Simulation summary

Calculations on Ga4Si2TeSe in I-4, #82 with r²SCAN yield a polycrystalline shear wave velocity of 2.825 km s⁻¹ and a Debye temperature Θ_D from the average sound velocity of 321.7 K.
With r²SCAN, we obtain for Sr incorporated on the La sublattice (next to 3 Rh) in La8Rh3Co in R-3m, #166 (1 in 16) a cell parameter a of 8.435 angstrom, a lattice constant c of 18.68 angstrom, an average bond length at the dopant site (3 nearest neighbors) of 3.048 angstrom and a per-atom volume change ΔV/V_0 of 1.364 %.
Calculations on Zn incorporated on the Cu sublattice in NbPtCu4 in F-43m, #216 (1 in 16) with r²SCAN yield an average DOS within approximately ±0.4 eV of the Fermi level of 0.452 states/eV per atom.
With GGA-PBEsol, we obtain for the (100) surface of PuOCl in P4/nmm, #129 (3.9 Å film) a surface energy γ of 0.43 J/m².
Calculations on I incorporated on the S sublattice (site 2 of 3) in As2S5 in C2/c, #15 (1 in 20) with rVV10 yield a substitution energy of 0.17 eV.
Calculations on the (101) surface of Ti5Rh4Pd in P4/mmm, #123 (11.5 Å film) with r2SCAN+D3(BJ) yield a WF of 3.85 eV.
Calculations on Pb substituting for Sn (site 3 of 3) in SnSi3 in Pm (1 in 6) with r²SCAN yield a cell parameter a of 7.064 angstrom, a b of 3.993 angstrom, a lattice constant c of 9.954 angstrom, an average bond length at the dopant site (4 nearest neighbors) of 2.675 angstrom and a per-atom volume change ΔV/V_0 of 0.423 %.
Calculations on CuInSn in F-43m with GGA-PBEsol yield a compression modulus of 74 GPa.
With r2SCAN+D3(BJ), we obtain for Sb incorporated on the Te sublattice (site 2 of 3) in Ti2STe3 in Pm, #6 (1 in 12) a cell parameter a of 6.377 angstrom, a b of 3.657 angstrom, a lattice constant c of 6.457 angstrom, an average bond length at the dopant site (3 nearest neighbors) of 2.744 angstrom and a per-atom volume change ΔV/V_0 of -1.610 %.
Calculations on MgPb2S3 in P-3m1, #164 with HISS yield a theoretical E_g of 1.11 eV.
Calculations on LaAg3Sb2 in P-3m1, #164 with PET-OMat-S (machine-learned potential) yield a volume of 24.0 Å^3/atom.
Calculations on Ge incorporated on the C sublattice (next to 1 Mo and 3 Si) in WMoSi3C5 in R3m, #160 (1 in 20) with HSE06 yield an average DOS within approximately ±0.4 eV of the Fermi level of 0.285 states/eV per atom.
Calculations on the (001) surface of BaCa2Sn in Cmcm (4.5 Å film) with rev-vdW-DF2 yield an average DOS within approximately ±0.2 eV of the Fermi level of 1.169 states/eV per atom.
With HSE03+SOC, we obtain for the (11-20) surface of TiNbMo in P3m1, #156 (8.9 Å film) an average DOS within approximately ±0.2 eV of the Fermi level of 0.926 states/eV per atom.
Calculations on GeSi3C in R3m, #160 with GFN1-xTB (tight binding) yield an average DOS within approximately ±0.4 eV of the Fermi level of 0.116 states/eV per atom.
With HSE06, we obtain for the (110) surface of WMo2Co2 in I4mm, #107 (8.8 Å film) an average DOS within approximately ±0.2 eV of the Fermi level of 0.379 states/eV per atom, a spin polarization ratio near the Fermi energy of 18.28 % and a largest atomic spin magnetic moment of 1.827 Bohr magnetons.
Calculations on the (110) surface of Hf5CN4 in I4/mmm, #139 (9.0 Å film) with HSE06 (remark: doubtful: it includes the strain energy of another functional's geometry) yield a surface energy γ of 1.61 J/m².
Calculations on the (010) surface of Hf3TaNb2C6 in C2/m, #12 (14.4 Å film) with HSE06 yield a WF of 3.55 eV.
Calculations on MgZnSe2 in Pm with r²SCAN yield a volume of 24.5 Å^3/atom.
Calculations on Ti incorporated on the Zr sublattice (next to 8 In, 1 Mg and 3 Zr) in MgZr5In6 in P-1, #2 (1 in 10) with r²SCAN yield an average DOS within approximately ±0.4 eV of the Fermi level of 0.568 states/eV per atom.
With r²SCAN, we obtain for HfTaGe in I4/mmm, #139 a cell parameter a of 3.855 angstrom, a lattice constant c of 14.71 angstrom, a density ρ of 13.13 g cm⁻³, a mean NN distance of 2.752 angstrom and a min. internuclear distance of 2.726 angstrom.
Calculations on Ge substituting for Sn in AuAgSn4 in C2/m (1 in 16) with r2SCAN+rVV10 yield an average DOS within approximately ±0.4 eV of the Fermi level of 0.389 states/eV per atom.
With HSE06, we obtain for Si substituting for As in Sc8CAs3S3 in R-3m (1 in 6) an average DOS within approximately ±0.4 eV of the Fermi level of 0.416 states/eV per atom.
With GGA-PBEsol, we obtain for the (11-20) surface of La5NS4 in R-3m, #166 (4.0 Å film) a surface energy γ of 1.05 J/m².
Calculations on the neutral Se vacancy (site 5 of 5) in a sheet of TiSn4Se10 (30-atom cell) with HSE06 yield a WF of 5.06 eV.
Calculations on the (311) surface of IrPt3 in Pm-3m (11.7 Å film) with HSE06 yield a theoretical E_g of 0.00 eV.
Calculations on H4CoO2Br2 in C2/m, #12 with HSE06 (remark: doubtful) yield a theoretical largest energy gap near the Fermi level of 3.998 eV.
With GGA-PBEsol, we obtain for Mg4Sc5Al in P4/mmm, #123 a compression modulus of 56 GPa.
With BLYP, we obtain for In incorporated on the Ge sublattice in MgLa2GeO6 in R-3, #148 (1 in 4) (remark: doubtful: it includes the strain energy of another functional's geometry) a substitution energy of 2.47 eV.
Calculations on the (0001) surface of ScZr3In3 in P63/m (12.2 Å film) with LDA (remark: doubtful: it includes the strain energy of another functional's geometry) yield a surface energy γ of 1.41 J/m².
With HSE06, we obtain for the (11-20) surface of Pt2PdTe6 in P-31m, #162 (10.5 Å film) a theoretical E_g of 0.00 eV.
Calculations on the (010) surface of UAg2Tl2Se4 in C2/m, #12 (6.3 Å film) with r²SCAN (remark: doubtful: it includes the strain energy of another functional's geometry) yield a surface energy γ of 0.61 J/m².